DFT results

According to DD-PBE0 on HSE06 geometries, a pair made of a scandium dopant on a hafnium site and interstitial copper in monoclinic HfO2 (charge +1, spin 1/2, about C1 symmetry, nucleus: O with 1 Cu at 1.91 Å and 3 Hf at 2.13 to 2.20 Å, 1.91 Å from the atom with the most spin) has an isotropic part of the ¹⁷O hyperfine tensor of -31.0 MHz, a ¹⁷O dipolar hyperfine coupling T (A∥ = a_iso + 2T) of -16.2 MHz, an e²qQ/h for ¹⁷O of -3.07 MHz and a ∫(ρ↑ − ρ↓) dV over the atom's Voronoi cell of 0.088 electrons.
At the r²SCAN on HSE06 geometries level, B on Si's site next to P on Si's site in HfSiO4 in I41/amd (charge +1, spin 1/2, about Cs symmetry, nucleus: O with 1 B at 1.62 Å and 2 Hf at 2.32 to 2.36 Å, with the most spin) (remark: in a test radical the isotropic part was over 25% off the all-electron value) shows an isotropic part of the ¹⁷O hyperfine tensor of -95.5 MHz and a ¹⁷O dipolar hyperfine coupling T (A∥ = a_iso + 2T) of -114 MHz.
According to HSE06 hybrid DFT, a pair made of a scandium dopant on a zirconium site and interstitial hydrogen in monoclinic ZrO2 in P2_1/c, #14 (charge -1, spin 1/2, about C1 symmetry, nucleus: O with 1 H at 0.98 Å, 1 Sc at 2.14 Å and 2 Zr at 2.22 to 2.24 Å, 2.22 Å from the atom with the most spin) (remark: this charge is never the stable one) has an isotropic part of the ¹⁷O hyperfine tensor of -2.31 MHz, a ¹⁷O dipolar hyperfine coupling T (A∥ = a_iso + 2T) of -3.72 MHz, an e²qQ/h for ¹⁷O of -6.21 MHz, a η_Q of 0.14, a ∫(ρ↑ − ρ↓) dV over the atom's Voronoi cell of 0.028 electrons and a p-projected spin magnetization within the atom's PAW sphere of 0.011 electrons.
At the DD-PBE0 on HSE06 geometries level, a pair made of a gallium dopant on an aluminum site and a vacancy on the oxygen sublattice in θ-Al2O3 (charge +1, spin 1/2, on the Al site with 4 O at a mean 1.77 Å and the O site with 3 Al at a mean 1.83 Å, about Cs symmetry, nucleus: O with 3 Al at 1.77 to 1.89 Å, 3.39 Å from the atom with the most spin, mean of 2 alike) (remark: this charge is never the stable one) shows an isotropic part of the ¹⁷O hyperfine tensor of -6.77 MHz, a ¹⁷O dipolar hyperfine coupling T (A∥ = a_iso + 2T) of -1.89 MHz, an e²qQ/h for ¹⁷O of 3.61 MHz and a ∫(ρ↑ − ρ↓) dV over the atom's Voronoi cell of 0.014 electrons.
At the DD-PBE0 on HSE06 geometries level, Y on Hf's site next to Y on Zr's site in HfZrO4 in Pc (polar orthorhombic phase, Hf and Zr in alternate (001) planes, charge -1, spin 1/2, about C1 symmetry, nucleus: O with 2 Hf at 2.05 to 2.28 Å and 1 Zr at 2.18 Å, 2.36 Å from the atom with the most spin) (remark: this charge is never the stable one) shows an isotropic part of the ¹⁷O hyperfine tensor of -35.2 MHz, a ¹⁷O dipolar hyperfine coupling T (A∥ = a_iso + 2T) of -44.4 MHz, an e²qQ/h for ¹⁷O of -4.35 MHz and a ∫(ρ↑ − ρ↓) dV over the atom's Voronoi cell of 0.271 electrons.
At the PBEsol on HSE06 geometries level, Hf on Mg's site in MgO in Fm-3m (charge +1, spin 1/2, about D4h symmetry, nucleus: O with 5 Mg at 2.07 to 2.14 Å and 1 Hf at 2.17 Å, 2.17 Å from the atom with the most spin, mean of 4 alike) (remark: not a gapped ground state in this method) shows an isotropic part of the ¹⁷O hyperfine tensor of -11.7 MHz, a ¹⁷O dipolar hyperfine coupling T (A∥ = a_iso + 2T) of -5.42 MHz, an e²qQ/h for ¹⁷O of 0.69 MHz and a ∫(ρ↑ − ρ↓) dV over the atom's Voronoi cell of 0.052 electrons.
According to HSE06 hybrid DFT, a titanium dopant on an yttrium site in cubic Y2O3 in Ia-3, #206 (charge +2, spin 1/2, on the Y site with 6 O at a mean 2.28 Å, about C1 symmetry, nucleus: O with 1 Ti at 1.96 Å and 3 Y at 2.39 to 2.53 Å, 2.94 Å from the atom with the most spin) has an isotropic part of the ¹⁷O hyperfine tensor of -4.66 MHz, a ¹⁷O dipolar hyperfine coupling T (A∥ = a_iso + 2T) of -6.45 MHz, an e²qQ/h for ¹⁷O of -0.94 MHz, a η_Q of 0.48, a ∫(ρ↑ − ρ↓) dV over the atom's Voronoi cell of 0.036 electrons and a PAW-sphere s spin population of the atom of 0.001 electrons.
According to HSE06 hybrid DFT, Fe on Ga's site next to S on O's site in β-Ga2O3 in C2/m (charge +2, spin 5/2, on the O site with 3 Ga at a mean 1.91 Å and the Ga site with 6 O at a mean 2.00 Å, about C1 symmetry, nucleus: O with 2 Ga at 1.85 to 1.87 Å and 1 Fe at 1.94 Å, 1.94 Å from the atom with the most spin) has an isotropic part of the ¹⁷O hyperfine tensor of -14.9 MHz, a ¹⁷O dipolar hyperfine coupling T (A∥ = a_iso + 2T) of 1.69 MHz, an e²qQ/h for ¹⁷O of 5.81 MHz, a η_Q of 0.11, a ∫(ρ↑ − ρ↓) dV over the atom's Voronoi cell of 0.121 electrons and a PAW-sphere s spin population of the atom of 0.009 electrons.